Simulation summary

r2SCAN+D3(BJ)-ATM gives Y2Pt (space group Pnma) a theoretical band gap of 0.00 eV.
mBEEF predicts that SrMgSn(0 1 0) (space group Pnma, no. 62) (4.9-Å-thick slab) has a theoretical band gap of 0.00 eV.
EV93 gives TaRh₂ (space group I4₁/amd, no. 141) a theoretical band gap of 0.00 eV.
DFT (LDA) predicts that TiCrAlC (space group P-6m2, no. 187) has a theoretical band gap of 0.00 eV.
vdW-DF-cx gives RuTeSe (space group P2/m) a theoretical band gap of 0.00 eV.
rev-vdW-DF2 predicts that the (100) surface of CaAg2GeS4 (space group I222) (13.5 Å film) has a theoretical band gap of 0.94 eV.
DFT-HSE06 predicts that the (001) surface of Nb3Al2C (space group P4132) (7.1 Å film) has a theoretical band gap of 0.00 eV.
vdW-DF3-opt2 predicts that a (110) film of Ti₄FeNi (film thickness ~8 Å) has a theoretical band gap of 0.00 eV.
HSE06+D3(BJ) gives Zr₃GeS₂Se₆ (space group P1, no. 1) a theoretical band gap of 0.00 eV.
DD-RSH-CAM predicts that AlGaGe₂Se₂ (space group P2/m, no. 10) has a theoretical band gap of 1.49 eV.
In the lab, CaSe (NaCl type, Fm-3m) shows a band gap of 3.85 eV (single crystal, 2 K, indirect, X conduction band to Gamma valence band). DD-r2SCANH gives CaSe (space group P63/mmc) a theoretical band gap of 4.15 eV.
HISS gives Ta₅W₂(0001) (space group R-3m, no. 166) (13.0-Å-thick slab) a theoretical band gap of 0.00 eV.
DFT-PBEsol gives Ca₂CdO₃(10-10) (space group P-3m1, no. 164) (11.7-Å-thick slab) a theoretical band gap of 0.94 eV.
HSEsol gives a (10-10) film of Mg₂Ir₃Sb (with a thickness of about 8 Å, orientation given in the ordered crystal's own axes) a theoretical band gap of 0.00 eV.
DFT-r2SCAN gives BaLaSi₂(1 0 0) (space group Cmcm, no. 63) (6.8-Å-thick slab) a theoretical band gap of 0.00 eV.
HISS gives Ga₅N₂P₂As(1 0 0) (space group Imm2, no. 44) (5.5-Å-thick slab) a theoretical band gap of 1.03 eV.
mBEEF predicts that BaRhO₆I(11-20) (space group P312, no. 149) (10.5-Å-thick slab) has a theoretical band gap of 1.13 eV.
DFT-r2SCAN gives MgZnTi₂O₆ (space group R3, no. 146) a theoretical band gap of 3.65 eV.
HSE12s predicts that BaMgAg(0 0 1) (space group Pnma, no. 62) (9.0-Å-thick slab) has a theoretical band gap of 0.00 eV.
DFT-r2SCAN predicts that a (0 0 1) slab of yttrium disulfide (YS₂) (space group P2₁/c, no. 14) (11.6-Å-thick slab) has a theoretical band gap of 1.88 eV.
HSEsol predicts that CaZn₃Al(1 0 0) (space group I4mm, no. 107) (8.3-Å-thick slab) has a theoretical band gap of 0.00 eV.
DFT-HSE06 predicts that BaAl₂Ti₂O₈ (space group P-3, no. 147) has a theoretical band gap of 6.58 eV.
DFT (LDA) gives LaPdAuAg(11-20) (space group R3m, no. 160) (11.5-Å-thick slab) a theoretical band gap of 0.00 eV.
HSE12 predicts that YScCu₂Ga₂(11-20) (space group P-3m1, no. 164) (8.5-Å-thick slab) has a theoretical band gap of 0.00 eV.